When BeSiN2 (Pca21) is calculated with r2SCAN+rVV10, the mass per unit volume is 3.26 g/cc, the decomposition energy (negative if stable) is -149 meV atom⁻¹ and the E_coh is 6.03 eV per atom. As measured, BeSiN2 (wurtzite, P63mc) has a density of 3.24 g/cm³ (calculated from lattice parameters, X-ray).